DFT results

Task: estimate the PET-MAD-S 1.6 (machine-learned potential) result for Ga₂Al₄PNAs₄ (space group Cm, #8) (+1.5% [001]/[010] shear strain).
Answer: wavenumber of the lowest-lying optical phonon at the Brillouin zone centre (negative if imaginary) 82.61 1/cm

Task: estimate the DFT-PBEsol result for Hg₂Zn₅STe₆ (space group R3m, #160).
Answer: wavenumber of the lowest-lying optical phonon at the Brillouin zone centre (negative if imaginary) 16.48 1/cm

Q: What does rVV10 give for Pt₃SeS₃Te₂ (space group P3m1, #156) ((0001) in-plane biaxial strain of -1.2%)?
A: The wavenumber of the lowest-lying optical phonon at the Brillouin zone centre (negative if imaginary) is 28.78 1/cm.

Task: estimate the DFT-PBEsol result for Zr₂Al (space group I4/mcm, #140) (in the unit cell of Zr₂Si).
Answer: wavenumber of the lowest-lying optical phonon at the Brillouin zone centre (negative if imaginary) 89.64 1/cm

Task: estimate the DFT-PBEsol result for MgHgO₂ (space group R3̄m, #166).
Answer: wavenumber of the lowest-lying optical phonon at the Brillouin zone centre (negative if imaginary) 128.5 1/cm, average ε_∞ 5.399, average linear CTE at room temperature 11.06 ×10⁻⁶ K⁻¹, linear thermal expansivity normal to the c-axis at room temperature 14.73 ×10⁻⁶ K⁻¹, α_c at room temperature 3.726 ×10⁻⁶ K⁻¹ and thermodynamic Grüneisen parameter γ_th at room temperature 1.249

Q: What does hybrid DFT (HSE06) give for purple plague (AuAl2) (space group Fm-3m)?
A: The wavenumber of the lowest-lying optical phonon at the Brillouin zone centre (negative if imaginary) is 228.2 1/cm.

Q: What does DFT (r2SCAN) give for CsLiPtF₆ (space group P312, #149)?
A: The wavenumber of the lowest-lying optical phonon at the Brillouin zone centre (negative if imaginary) is 45.91 1/cm, the average ε_∞ is 2.193, the directionally averaged long-wavelength refractive index is 1.481 and the signed birefringence (n_ε − n_ω) is -0.017.

Task: estimate the DFT-PBEsol result for Nb5Ni (space group Cmmm) (+2% biaxial strain in the (001) plane, other dimensions held).
Answer: wavenumber of the lowest-lying optical phonon at the Brillouin zone centre (negative if imaginary) 90.71 1/cm

Task: estimate the DFT-PBEsol result for Zr₄AlN₃ (space group Pm3̄m, #221).
Answer: wavenumber of the lowest-lying optical phonon at the Brillouin zone centre (negative if imaginary) 113.7 1/cm

Task: estimate the DFT (r2SCAN) result for InGaTe (space group P3m1, #156) (+2% strain along the [0001] axis, no transverse cell relaxation).
Answer: wavenumber of the lowest-lying optical phonon at the Brillouin zone centre (negative if imaginary) 61.89 1/cm

Q: What does DFT (LDA) give for WNi₃In₂ (space group P4/mmm, #123)?
A: The wavenumber of the lowest-lying optical phonon at the Brillouin zone centre (negative if imaginary) is 81.89 1/cm.

Task: estimate the DFT-PBEsol result for Sn₂Ge₇Si₃ (space group P3m1, #156).
Answer: wavenumber of the lowest-lying optical phonon at the Brillouin zone centre (negative if imaginary) 35.34 1/cm

Task: estimate the DFT (r2SCAN) result for Sc₂NiSb (space group Amm2, #38) (in the unit cell of Sc₂NiAs).
Answer: wavenumber of the lowest-lying optical phonon at the Brillouin zone centre (negative if imaginary) 112.1 1/cm

Q: What does hybrid DFT (HSE06) give for Sc₂Se₃ (scandium sesquiselenide) (space group Pnma, #62) ((001) in-plane biaxial strain of +3%)?
A: The wavenumber of the lowest-lying optical phonon at the Brillouin zone centre (negative if imaginary) is 51.48 1/cm.

Q: What does DFT (r2SCAN) give for Ag2CaPbBr6 (space group R3)?
A: The wavenumber of the lowest-lying optical phonon at the Brillouin zone centre (negative if imaginary) is 36.55 1/cm.

Task: estimate the DFT (r2SCAN) result for FeGe2 (space group I4/mcm) (-2.4% uniaxial strain along [001]).
Answer: wavenumber of the lowest-lying optical phonon at the Brillouin zone centre (negative if imaginary) 139.6 1/cm

Task: estimate the DFT-PBEsol result for B7P2Bi3Sb2 (space group R3m).
Answer: wavenumber of the lowest-lying optical phonon at the Brillouin zone centre (negative if imaginary) 40.82 1/cm

Task: estimate the DFT (r2SCAN) result for K₂LiIrH₆ (space group P3̄m1, #164).
Answer: wavenumber of the lowest-lying optical phonon at the Brillouin zone centre (negative if imaginary) 80.82 1/cm

Task: estimate the DFT-PBEsol result for Sc2In2AlN5 (space group R-3m) (at 4.5 GPa).
Answer: wavenumber of the lowest-lying optical phonon at the Brillouin zone centre (negative if imaginary) 98.45 1/cm, mean phonon thermal conductivity κ_ph at a temperature of 300 K 10.47 W/mK, κ_L perpendicular to c at room temperature 11.91 W/mK, phonon thermal conductivity along the c-axis at room temperature 7.610 W/mK and direction-averaged lattice contribution to the thermal conductivity at room temperature with every element isotopically pure 10.48 W/mK

Q: What does PET-OMat-S (machine-learned potential) give for KRhSe₂ (space group P3̄m1, #164)?
A: The wavenumber of the lowest-lying optical phonon at the Brillouin zone centre (negative if imaginary) is 90.87 1/cm.

Task: estimate the PET-OMAD-S (machine-learned potential) result for CaRhSiN (space group P4/nmm, #129).
Answer: wavenumber of the lowest-lying optical phonon at the Brillouin zone centre (negative if imaginary) 108.0 1/cm

Q: What does DFT (r2SCAN) give for Ca2MnTeO6 (space group Fm-3m) (remark: not the ground state)?
A: The wavenumber of the lowest-lying optical phonon at the Brillouin zone centre (negative if imaginary) is -227.3 1/cm.

Task: estimate the DFT (r2SCAN) result for LuAu₅ (space group F4̄3m, #216).
Answer: wavenumber of the lowest-lying optical phonon at the Brillouin zone centre (negative if imaginary) -29.63 1/cm

Task: estimate the DFT-PBEsol result for ZrRuCuZn (space group Pmmm, #47).
Answer: wavenumber of the lowest-lying optical phonon at the Brillouin zone centre (negative if imaginary) 124.6 1/cm, e-ph coupling constant 0.547 and electronic mean free path at room temperature 3.912 nm

Q: What does DFT (r2SCAN) give for BeZn₃S₂Se₂ (space group Cmm2, #35) ((001) in-plane biaxial strain of -1%)?
A: The wavenumber of the lowest-lying optical phonon at the Brillouin zone centre (negative if imaginary) is 82.26 1/cm, the average ε_∞ is 5.750 and the directionally averaged long-wavelength refractive index is 2.398.

Q: What does DFT (r2SCAN) give for K₂SrZn₂S₄ (space group C2/m, #12)?
A: The wavenumber of the lowest-lying optical phonon at the Brillouin zone centre (negative if imaginary) is 57.82 1/cm.

Q: What does DFT (r2SCAN) give for MnCo₂Pb₃ (space group Cmmm, #65) (in the unit cell of MnCo₂Sn₃)?
A: The wavenumber of the lowest-lying optical phonon at the Brillouin zone centre (negative if imaginary) is 65.15 1/cm.

Task: estimate the DFT-PBEsol result for NbAl (space group Fd-3m).
Answer: wavenumber of the lowest-lying optical phonon at the Brillouin zone centre (negative if imaginary) 194.3 1/cm

Q: What does MACE-MPA-0 (machine-learned potential) give for NbAgRu (space group P6₃/mmc, #194)?
A: The wavenumber of the lowest-lying optical phonon at the Brillouin zone centre (negative if imaginary) is -57.40 1/cm.

Task: estimate the BEEF-vdW result for PdNi₂AgSn₂ (space group Cmmm, #65).
Answer: wavenumber of the lowest-lying optical phonon at the Brillouin zone centre (negative if imaginary) 24.33 1/cm

Q: What does DFT (r2SCAN) give for anhydrite (CaSO4) (space group Cmcm) (+1.6% uniaxial strain along [100])?
A: The wavenumber of the lowest-lying optical phonon at the Brillouin zone centre (negative if imaginary) is 59.52 1/cm, the mean phonon thermal conductivity κ_ph at a temperature of 300 K is 5.433 W/mK and the direction-averaged lattice contribution to the thermal conductivity at room temperature with every element isotopically pure is 5.488 W/mK.
When CaSO4 (anhydrite, Cmcm) is measured, the thermal conductivity is 4.76 W/(m K) (polycrystal, 298 K, mineral aggregate, average over orientations).

Task: estimate the DFT-PBEsol result for LaZr3 (space group P-6m2).
Answer: wavenumber of the lowest-lying optical phonon at the Brillouin zone centre (negative if imaginary) 38.66 1/cm